Simulation summary

cubic RhAl (rhodium aluminide) in #221, vacant Rh site (Va$_\text{Rh}$)
functional: r2SCAN + transition-state theory with r2SCAN vibrations
remark: this method missed its lab check on diffusion in compounds
log10 of the defect diffusion coefficient in cm²/s at 300 °C: -31.6

missing aluminum atom at the C15 Al$_2$Ca(100) surface terminated by calcium, unreconstructed surface, lowest-energy termination
functional: RPBE + transition-state theory with r2SCAN vibrations
remark: the same calculation in r2SCAN missed its lab check on pure metals' adatoms; its lowest form is Ca vacancy plus Ca on Al's site; this ideal face wouldn't be stable in equilibrium
log10 defect diff. coeff. (cm²/s) at 300 °C (faster of two orthogonal in-plane axes): -8.2
log10 of the surface mass-transfer diffusivity δD in cm³/s at 100 °C along the faster-diffusing of two orthogonal surface axes of a stoichiometric crystal: -23.7
log10 of the surface mass-transfer diffusivity δD in cm³/s at 300 °C along the faster-diffusing of two orthogonal surface axes of a stoichiometric crystal: -18.4
log10 of the surface mass-transfer diffusivity δD in cm³/s at 400 °C along the faster-diffusing of two orthogonal surface axes of a stoichiometric crystal: -16.9

orthorhombic Ni$_2$Si (dinickel silicide) in #62, substitutional Ni on the Si sublattice paired with a single Si vacancy
functional: RPBE + transition-state theory with r2SCAN vibrations
remark: the same calculation in r2SCAN missed its lab check on diffusion in compounds
log10 of the defect diffusion coefficient along the b axis in cm²/s at 300 °C: -12.1

hexagonal Al$_3$Ir in #194, native Ir interstitial (Ir$_\text{i}$)
functional: PBEsol + transition-state theory with r2SCAN vibrations
remark: the same calculation in r2SCAN missed its lab check on diffusion in compounds; a lower path may exist; may depend on the cell's size; may not be converged with the cell's size; the crystal distorts easily, so it may depend on the cell
log₁₀(D$_d$ / cm² s⁻¹) of the defect itself at 300 °C, perpendicular to the c axis: -10.4

tetragonal Zr$_2$Si (dizirconium silicide) in #140, vacant Si site (Va$_\text{Si}$)
functional: PBEsol + transition-state theory with r2SCAN vibrations
remark: the same calculation in r2SCAN missed its lab check on diffusion in compounds
log10 of the defect diffusion coefficient along the c axis in cm²/s at 300 °C: -15.7

hexagonal Al$_5$W in #182, native W interstitial (W$_\text{i}$)
functional: PBEsol + transition-state theory with r2SCAN vibrations
remark: the same calculation in r2SCAN missed its lab check on diffusion in compounds; its lowest form is W on Al's site plus Al interstitial; a lower path may exist; may depend on the cell's size
log10 of the defect diffusion coefficient along the c axis in cm²/s at 300 °C: -11.4

Nb adatom on NbSi$_2$(11-20) (C40 structure, Nb/Si termination), unreconstructed surface, lowest-energy termination
functional: RPBE + transition-state theory with r2SCAN vibrations
remark: the same calculation in r2SCAN missed its lab check on pure metals' adatoms; a lower path may exist; may not be converged with the cell's size; this ideal face wouldn't be stable in equilibrium
log10 of the surface-defect hopping diffusivity in cm²/s at 300 °C, parallel to [001]: -28.3
log₁₀ δD (surface mass transport, cm³/s, 100 °C, along [001], stoichiometric): -66.5
log₁₀ δD (surface mass transport, cm³/s, 300 °C, along [001], stoichiometric): -46.5
log₁₀ δD (surface mass transport, cm³/s, 400 °C, along [001], stoichiometric): -40.9

orthorhombic ZrSi (zirconium monosilicide) in #63, vacant Si site (Va$_\text{Si}$)
functional: PBEsol + transition-state theory with r2SCAN vibrations
remark: the same calculation in r2SCAN missed its lab check on diffusion in compounds; a lower path may exist
log10 of the defect diffusion coefficient along the b axis in cm²/s at 300 °C: -44.5

Ni adatom on Si-terminated fluorite NiSi2(311), unreconstructed surface, lowest-energy termination
functional: RPBE + transition-state theory with r2SCAN vibrations
remark: the same calculation in r2SCAN missed its lab check on pure metals' adatoms; its lowest form is Ni on Si's site plus Si adatom; a lower path may exist; a lower form of the defect may exist; this ideal face wouldn't be stable in equilibrium
base-10 logarithm of the defect diffusion coefficient (cm²/s) across [0-11] at 300 °C: -15.3

orthorhombic CaSi (calcium monosilicide) in #63, substitutional Ca on the Si sublattice paired with a single Si vacancy
functional: r2SCAN + transition-state theory with r2SCAN vibrations
remark: this method missed its lab check on diffusion in compounds; a lower path may exist; uses lower magnetic states in which it wasn't relaxed
log10(D$_{defect}$,a / cm² s⁻¹) at 300 °C: -24.0

missing aluminum atom at the C15 Al$_2$Lu(100) surface terminated by lutetium, unreconstructed surface, lowest-energy termination
functional: RPBE + transition-state theory with r2SCAN vibrations
remark: the same calculation in r2SCAN missed its lab check on pure metals' adatoms; its lowest form is Lu vacancy plus Lu on Al's site; this ideal face wouldn't be stable in equilibrium
log10 defect diff. coeff. (cm²/s) at 300 °C (faster of two orthogonal in-plane axes): -12.9
log10 of the surface mass-transfer diffusivity δD in cm³/s at 100 °C along the faster-diffusing of two orthogonal surface axes of a stoichiometric crystal: -30.8
log10 of the surface mass-transfer diffusivity δD in cm³/s at 300 °C along the faster-diffusing of two orthogonal surface axes of a stoichiometric crystal: -23.5
log10 of the surface mass-transfer diffusivity δD in cm³/s at 400 °C along the faster-diffusing of two orthogonal surface axes of a stoichiometric crystal: -21.5

orthorhombic Ni$_5$Al$_3$ in #65, native Al interstitial (Al$_\text{i}$), in the setting with a < b
functional: PBEsol + transition-state theory with r2SCAN vibrations
remark: the same calculation in r2SCAN missed its lab check on diffusion in compounds; its lowest form is Al on Ni's site plus Ni interstitial; a lower path may exist
log10(D$_{defect}$,a / cm² s⁻¹) at 300 °C: -9.0

orthorhombic TiSi$_2$ (titanium disilicide) in #70, native Si interstitial (Si$_\text{i}$), a < b < c axis setting
functional: RPBE + transition-state theory with r2SCAN vibrations
remark: the same calculation in r2SCAN missed its lab check on diffusion in compounds; the barrier is too low for transition-state theory
log10(D$_{defect}$,a / cm² s⁻¹) at 300 °C: -3.4

Al adatom on Al/Y-terminated D019 Al3Y(0001), ideal, unreconstructed surface
functional: RPBE + transition-state theory with r2SCAN vibrations
remark: the same calculation in r2SCAN missed its lab check on pure metals' adatoms; this ideal face wouldn't be stable in equilibrium
log10 of the defect diffusion coefficient in cm²/s at 300 °C: -6.9

the Hf vacancy on Hf/Si-terminated FeB-type HfSi(110), ideal cut
functional: RPBE + transition-state theory with r2SCAN vibrations
remark: the same calculation in r2SCAN missed its lab check on pure metals' adatoms; a lower path may exist; another, rearranged cut of this plane is lower; this ideal face wouldn't be stable in equilibrium
base-10 logarithm of the defect diffusion coefficient (cm²/s) across [001] at 300 °C: -36.2

nickel vacancy defect at the (101)-oriented surface of MnP-type NiSi terminated by silicon atoms, topmost atoms moved to the most favorable positions found, as-cut periodicity retained
functional: r2SCAN + transition-state theory with r2SCAN vibrations
remark: this method missed its lab check on pure metals' adatoms; a lower path may exist; may depend on the cell's size; this form of the face wouldn't be stable in equilibrium
log10 of the surface-defect hopping diffusivity in cm²/s at 300 °C, parallel to [010]: -17.6

Ta_ad on Si-terminated Ta$_2$Si(211) (CuAl$_2$ prototype), topmost atoms moved to the most favorable positions found, as-cut periodicity retained
functional: PBEsol + transition-state theory with r2SCAN vibrations
remark: the same calculation in r2SCAN missed its lab check on pure metals' adatoms; a lower path may exist; this form of the face wouldn't be stable in equilibrium
base-10 logarithm of the defect diffusion coefficient (cm²/s) across [-111] at 300 °C: -19.7
log10 of the surface-layer thickness–diffusivity product for mass transport (δD, cm^3 s^-1), 100 °C, across [-111], at exact stoichiometry: -48.3
log10 of the surface-layer thickness–diffusivity product for mass transport (δD, cm^3 s^-1), 300 °C, across [-111], at exact stoichiometry: -34.1
log10 of the surface-layer thickness–diffusivity product for mass transport (δD, cm^3 s^-1), 400 °C, across [-111], at exact stoichiometry: -30.2

monoclinic CuAl in #12, vacant Cu site (Va$_\text{Cu}$), lattice parameter β = 125 deg
functional: PBEsol + transition-state theory with r2SCAN vibrations
remark: the same calculation in r2SCAN missed its lab check on diffusion in compounds; the path runs obliquely to this direction
log10 of the defect diffusion coefficient along the c axis in cm²/s at 300 °C: -12.7

adsorbed Lu atom on Lu-terminated LuSi(010) (CrB structure), unreconstructed surface, lowest-energy termination
functional: RPBE + transition-state theory with r2SCAN vibrations
remark: the same calculation in r2SCAN missed its lab check on pure metals' adatoms; uses lower magnetic states in which it wasn't relaxed; this ideal face wouldn't be stable in equilibrium
base-10 logarithm of the defect diffusion coefficient (cm²/s) across [001] at 300 °C: -10.1
log10 of the surface-layer thickness–diffusivity product for mass transport (δD, cm^3 s^-1), 100 °C, across [001], at exact stoichiometry: -50.8
log10 of the surface-layer thickness–diffusivity product for mass transport (δD, cm^3 s^-1), 300 °C, across [001], at exact stoichiometry: -36.2
log10 of the surface-layer thickness–diffusivity product for mass transport (δD, cm^3 s^-1), 400 °C, across [001], at exact stoichiometry: -32.1

trigonal Pd$_2$Al$_3$ in #164, vacant Pd site (Va$_\text{Pd}$)
functional: PBEsol + transition-state theory with r2SCAN vibrations
remark: the same calculation in r2SCAN missed its lab check on diffusion in compounds; a lower path may exist
log10 of the defect diffusion coefficient along the c axis in cm²/s at 300 °C: -21.2

orthorhombic ZrAl in #63, native Al interstitial (Al$_\text{i}$)
functional: RPBE + transition-state theory with r2SCAN vibrations
remark: the same calculation in r2SCAN missed its lab check on diffusion in compounds
log10 of the defect diffusion coefficient along the b axis in cm²/s at 300 °C: -13.5

the Cu vacancy on fcc Cu(110), ideal cut
functional: PBEsol + transition-state theory with r2SCAN vibrations
remark: the same calculation in r2SCAN missed its lab check on pure metals' adatoms
log10 of the surface-defect hopping diffusivity in cm²/s at 300 °C, parallel to [-110]: -8.0
decimal logarithm of the thickness-weighted surface mass diffusivity δD in cm³/s at 100 °C, [-110] direction: -23.4
decimal logarithm of the thickness-weighted surface mass diffusivity δD in cm³/s at 300 °C, [-110] direction: -18.7
decimal logarithm of the thickness-weighted surface mass diffusivity δD in cm³/s at 400 °C, [-110] direction: -17.4

Al vacancy on Al-terminated L12 Al3Lu(110), unreconstructed surface, lowest-energy termination
functional: RPBE + transition-state theory with r2SCAN vibrations
remark: the same calculation in r2SCAN missed its lab check on pure metals' adatoms; this ideal face wouldn't be stable in equilibrium
log10 of the surface-defect hopping diffusivity in cm²/s at 300 °C, parallel to [001]: -7.0
log₁₀ δD (surface mass transport, cm³/s, 100 °C, along [001], stoichiometric): -19.8
log₁₀ δD (surface mass transport, cm³/s, 300 °C, along [001], stoichiometric): -16.2
log₁₀ δD (surface mass transport, cm³/s, 400 °C, along [001], stoichiometric): -15.2

orthorhombic RhSi (rhodium monosilicide) in #62, native Si interstitial (Si$_\text{i}$)
functional: RPBE + transition-state theory with r2SCAN vibrations
remark: the same calculation in r2SCAN missed its lab check on diffusion in compounds
log10 of the defect diffusion coefficient along the c axis in cm²/s at 300 °C: -5.5

single vacancy at the (110) surface of face-centered cubic aluminum, ideal, unreconstructed surface
functional: RPBE + transition-state theory with r2SCAN vibrations
remark: the same calculation in r2SCAN missed its lab check on pure metals' adatoms; this ideal face wouldn't be stable in equilibrium
base-10 logarithm of the defect diffusion coefficient (cm²/s) across [-110] at 300 °C: -5.8

tetragonal Al$_3$Hf in #139, substitutional Hf on the Al sublattice paired with a single Al vacancy, D0_22 structure
functional: r2SCAN + transition-state theory with r2SCAN vibrations
remark: this method missed its lab check on diffusion in compounds; its lowest form is Hf vacancy plus 2 × Hf on Al's site
log10 of the defect diffusion coefficient along the c axis in cm²/s at 300 °C: -19.9

Al vacancy on Al-terminated D023 Al3Zr(001), unreconstructed surface, lowest-energy termination
functional: PBEsol + transition-state theory with r2SCAN vibrations
remark: the same calculation in r2SCAN missed its lab check on pure metals' adatoms; this ideal face wouldn't be stable in equilibrium
log10 of the defect diffusion coefficient in cm²/s at 300 °C: -6.1
log10 of the surface-layer thickness–diffusivity product for mass transport (δD, cm^3 s^-1), 100 °C, at exact stoichiometry: -21.8
log10 of the surface-layer thickness–diffusivity product for mass transport (δD, cm^3 s^-1), 300 °C, at exact stoichiometry: -17.8
log10 of the surface-layer thickness–diffusivity product for mass transport (δD, cm^3 s^-1), 400 °C, at exact stoichiometry: -16.7

cubic PdAl in #198, vacant Pd site (Va$_\text{Pd}$)
functional: r2SCAN + transition-state theory with r2SCAN vibrations
remark: this method missed its lab check on diffusion in compounds
log10 of the defect diffusion coefficient in cm²/s at 300 °C: -18.5

HfSi2 in Cmcm, interstitial Hf
functional: r2SCAN + transition-state theory with r2SCAN vibrations
remark: this method missed its lab check on diffusion in compounds; its lowest form is Hf on Si's site plus Si interstitial; a lower path may exist
log10 of the defect diffusion coefficient along the b axis in cm²/s at 300 °C: -36.9

orthorhombic Ru$_2$Si in #62, substitutional Si on the Ru sublattice paired with a single Ru vacancy
functional: RPBE + transition-state theory with r2SCAN vibrations
remark: the same calculation in r2SCAN missed its lab check on diffusion in compounds; a lower path may exist
log10 of the defect diffusion coefficient along the c axis in cm²/s at 300 °C: -14.2

monoclinic AuAl in #11, vacant Au site (Va$_\text{Au}$), lattice parameter β = 92 deg
functional: RPBE + transition-state theory with r2SCAN vibrations
remark: the same calculation in r2SCAN missed its lab check on diffusion in compounds; a lower path may exist; the path runs obliquely to this direction
log₁₀(D$_{def}$/(cm² s⁻¹)) at 300 °C across (100): -10.5

tetragonal CuAl$_2$ (copper dialuminide) in #140, substitutional Al on the Cu sublattice paired with a single Cu vacancy
functional: PBEsol + transition-state theory with r2SCAN vibrations
remark: the same calculation in r2SCAN missed its lab check on diffusion in compounds
log10 of the defect diffusion coefficient along the c axis in cm²/s at 300 °C: -10.1